{"formula": "delafossite CuAlO2", "sg": "R-3m", "xc": "r2SCAN", "lattice thermal conductivity along the most conductive direction at 300 K (BTE, r2SCAN) [W/mK]": 74.37}
{"formula": "barium tritelluride (BaTe3)", "sg": "P-42_1m, no. 113", "xc": "r2SCAN", "lattice thermal conductivity along the most conductive direction at 300 K (BTE, r2SCAN) [W/mK]": 0.69, "κL(isotopically pure)/κL(natural) − 1 (r2SCAN, 300 K) [%]": 0.5}
{"formula": "hexagonal gallium(III) phosphide", "xc": "r2SCAN", "lattice thermal conductivity along the most conductive direction at 300 K (BTE, r2SCAN) [W/mK]": 110.96}
{"formula": "MgGeTeO6", "sg": "P4_2nm, no. 102", "case": "temperature: 300", "xc": "r2SCAN", "lattice thermal conductivity along the most conductive direction at 300 K (BTE, r2SCAN) [W/mK]": 26.14, "Tr(κL)/3 of the isotopically pure material at 300 K (BTE, r2SCAN functional) [W/mK]": 24.34, "relative weight of four-phonon processes in the scattering of heat-conducting phonons at 300 K (r2SCAN Boltzmann transport) [%]": 2.4, "κ-weighted median phonon MFP (r2SCAN, BTE, 300 K) [nm]": 92.2, "lattice thermal conductivity along the a axis at 300 K from the Boltzmann transport equation with r2SCAN [W/mK]": 22.20, "r2SCAN lattice thermal conductivity κL in the b direction at 300 K from the phonon Boltzmann equation [W/mK]": 22.20}
{"formula": "Ga4SnSe7", "sg": "Pc, no. 7", "xc": "r2SCAN+rVV10", "lattice thermal conductivity along the most conductive direction at 300 K (BTE, r2SCAN) [W/mK]": 0.88}
{"formula": "CuAlSnS4", "sg": "P4_122, no. 91", "case": "temperature: 300", "xc": "r2SCAN+rVV10", "lattice thermal conductivity along the most conductive direction at 300 K (BTE, r2SCAN) [W/mK]": 6.69, "Tr(κL)/3 of the isotopically pure material at 300 K (BTE, r2SCAN functional) [W/mK]": 6.24, "relative weight of four-phonon processes in the scattering of heat-conducting phonons at 300 K (r2SCAN Boltzmann transport) [%]": 5.2, "κ-weighted median phonon MFP (r2SCAN, BTE, 300 K) [nm]": 169.2, "lattice thermal conductivity along the a axis at 300 K from the Boltzmann transport equation with r2SCAN [W/mK]": 5.95, "r2SCAN lattice thermal conductivity κL in the b direction at 300 K from the phonon Boltzmann equation [W/mK]": 5.95}
{"formula": "BiMoO4", "sg": "P2_1/c, no. 14", "case": "temperature: 300", "xc": "r2SCAN", "remark": "without scattering by spins", "lattice thermal conductivity along the most conductive direction at 300 K (BTE, r2SCAN) [W/mK]": 3.21, "Tr(κL)/3 of the isotopically pure material at 300 K (BTE, r2SCAN functional) [W/mK]": 2.72, "lattice thermal conductivity along the a axis at 300 K from the Boltzmann transport equation with r2SCAN [W/mK]": 3.07, "r2SCAN lattice thermal conductivity κL in the b direction at 300 K from the phonon Boltzmann equation [W/mK]": 2.85, "lattice thermal conductivity along [001] at 300 K obtained by solving the BTE with r2SCAN force constants [W/mK]": 2.15}
{"formula": "thorium tungstate (ThW2O8)", "sg": "C2/c, no. 15", "xc": "r2SCAN", "lattice thermal conductivity along the most conductive direction at 300 K (BTE, r2SCAN) [W/mK]": 1.19}
{"formula": "diopside-type CaMgGe2O6", "xc": "r2SCAN", "lattice thermal conductivity along the most conductive direction at 300 K (BTE, r2SCAN) [W/mK]": 7.48}
{"formula": "SnV2O6", "sg": "P4_2/mnm, no. 136", "case": "temperature: 300", "xc": "r2SCAN", "remark": "without scattering by spins", "lattice thermal conductivity along the most conductive direction at 300 K (BTE, r2SCAN) [W/mK]": 6.28, "Tr(κL)/3 of the isotopically pure material at 300 K (BTE, r2SCAN functional) [W/mK]": 6.22, "lattice thermal conductivity along the a axis at 300 K from the Boltzmann transport equation with r2SCAN [W/mK]": 6.28, "r2SCAN lattice thermal conductivity κL in the b direction at 300 K from the phonon Boltzmann equation [W/mK]": 6.28, "lattice thermal conductivity along [001] at 300 K obtained by solving the BTE with r2SCAN force constants [W/mK]": 5.88}
{"formula": "ordered InAs0.25P0.75", "sg": "I-42m, no. 121", "case": "temperature: 300", "xc": "r2SCAN+rVV10", "lattice thermal conductivity along the most conductive direction at 300 K (BTE, r2SCAN) [W/mK]": 40.33, "Tr(κL)/3 of the isotopically pure material at 300 K (BTE, r2SCAN functional) [W/mK]": 40.15, "relative weight of four-phonon processes in the scattering of heat-conducting phonons at 300 K (r2SCAN Boltzmann transport) [%]": 28.0, "κ-weighted median phonon MFP (r2SCAN, BTE, 300 K) [nm]": 842.7, "lattice thermal conductivity along the a axis at 300 K from the Boltzmann transport equation with r2SCAN [W/mK]": 40.33, "r2SCAN lattice thermal conductivity κL in the b direction at 300 K from the phonon Boltzmann equation [W/mK]": 40.33}
{"formula": "YInS3", "sg": "P2_1/m, no. 11", "xc": "r2SCAN", "lattice thermal conductivity along the most conductive direction at 300 K (BTE, r2SCAN) [W/mK]": 2.28}
{"formula": "Rh2Sn3S3", "sg": "R-3, no. 148", "xc": "r2SCAN+rVV10", "lattice thermal conductivity along the most conductive direction at 300 K (BTE, r2SCAN) [W/mK]": 10.83}
{"formula": "ordered ZnSe0.75S0.25", "sg": "R3m, no. 160", "xc": "r2SCAN", "lattice thermal conductivity along the most conductive direction at 300 K (BTE, r2SCAN) [W/mK]": 16.01}
{"formula": "TiGeO4", "sg": "P-42_1m, no. 113", "case": "temperature: 300", "xc": "r2SCAN", "lattice thermal conductivity along the most conductive direction at 300 K (BTE, r2SCAN) [W/mK]": 8.67, "Tr(κL)/3 of the isotopically pure material at 300 K (BTE, r2SCAN functional) [W/mK]": 8.47, "relative weight of four-phonon processes in the scattering of heat-conducting phonons at 300 K (r2SCAN Boltzmann transport) [%]": 12.9, "κ-weighted median phonon MFP (r2SCAN, BTE, 300 K) [nm]": 9.8, "lattice thermal conductivity along the a axis at 300 K from the Boltzmann transport equation with r2SCAN [W/mK]": 8.67, "r2SCAN lattice thermal conductivity κL in the b direction at 300 K from the phonon Boltzmann equation [W/mK]": 8.67}
{"formula": "alpha-Al4SiC4", "xc": "r2SCAN", "lattice thermal conductivity along the most conductive direction at 300 K (BTE, r2SCAN) [W/mK]": 32.34}
{"formula": "Zn2GeSe4", "sg": "I-4", "case": "temperature: 300, grain: 20", "xc": "r2SCAN", "lattice thermal conductivity along the most conductive direction at 300 K (BTE, r2SCAN) [W/mK]": 7.77, "Tr(κL)/3 of the isotopically pure material at 300 K (BTE, r2SCAN functional) [W/mK]": 7.59, "relative weight of four-phonon processes in the scattering of heat-conducting phonons at 300 K (r2SCAN Boltzmann transport) [%]": 7.7, "κ-weighted median phonon MFP (r2SCAN, BTE, 300 K) [nm]": 85.3, "lattice thermal conductivity along the a axis at 300 K from the Boltzmann transport equation with r2SCAN [W/mK]": 7.77, "r2SCAN lattice thermal conductivity κL in the b direction at 300 K from the phonon Boltzmann equation [W/mK]": 7.77}
{"formula": "RbLaO2", "sg": "R-3m", "xc": "r2SCAN", "lattice thermal conductivity along the most conductive direction at 300 K (BTE, r2SCAN) [W/mK]": 5.45}
{"formula": "Na6Hf2O7", "sg": "P-1", "xc": "r2SCAN", "lattice thermal conductivity along the most conductive direction at 300 K (BTE, r2SCAN) [W/mK]": 5.13}
{"formula": "CaGd2Te4", "sg": "C2/m, no. 12", "case": "temperature: 300", "xc": "r2SCAN+rVV10", "remark": "without scattering by spins", "lattice thermal conductivity along the most conductive direction at 300 K (BTE, r2SCAN) [W/mK]": 4.02, "Tr(κL)/3 of the isotopically pure material at 300 K (BTE, r2SCAN functional) [W/mK]": 2.91, "lattice thermal conductivity along the a axis at 300 K from the Boltzmann transport equation with r2SCAN [W/mK]": 1.97, "r2SCAN lattice thermal conductivity κL in the b direction at 300 K from the phonon Boltzmann equation [W/mK]": 4.02, "lattice thermal conductivity along [001] at 300 K obtained by solving the BTE with r2SCAN force constants [W/mK]": 2.53}
{"formula": "kesterite Cu2BeSnSe4", "xc": "r2SCAN", "lattice thermal conductivity along the most conductive direction at 300 K (BTE, r2SCAN) [W/mK]": 6.37}
{"formula": "CaRh2O4", "sg": "Pnma, no. 62", "xc": "r2SCAN", "lattice thermal conductivity along the most conductive direction at 300 K (BTE, r2SCAN) [W/mK]": 25.89}
{"formula": "Al2Si4O10(O2)", "sg": "P-1, no. 2", "xc": "r2SCAN+rVV10", "lattice thermal conductivity along the most conductive direction at 300 K (BTE, r2SCAN) [W/mK]": 30.89}
{"formula": "TmCuO2", "sg": "R-3m, no. 166", "xc": "r2SCAN", "lattice thermal conductivity along the most conductive direction at 300 K (BTE, r2SCAN) [W/mK]": 24.26, "κL(isotopically pure)/κL(natural) − 1 (r2SCAN, 300 K) [%]": 1.05}